Simulation summary

crystal; case; method; remark; mean size of the quadrupole coupling C_Q of ¹⁷O (mean over 8 quenched samples) [MHz]; mean size of the quadrupole coupling C_Q of ¹⁷O (lowest of 8 quenched samples) [MHz]; mean size of the quadrupole coupling C_Q of ¹⁷O (highest of 8 quenched samples) [MHz]; scatter (1σ) of the mean size of the quadrupole coupling C_Q of ¹⁷O (over 8 quenched samples) [MHz]; mean size of the quadrupole coupling C_Q of ⁶⁷Zn (mean over 8 quenched samples) [MHz]; mean size of the quadrupole coupling C_Q of ⁶⁷Zn (lowest of 8 quenched samples) [MHz]
amorphous InGaZnO4 of low density (4.75 g/cm³); defect-free; HSE06 on r2SCAN geometries; "such values missed their lab check; a learned potential made the glass"; 4.45; 4.12; 4.62; 0.15; 28.5; 24.8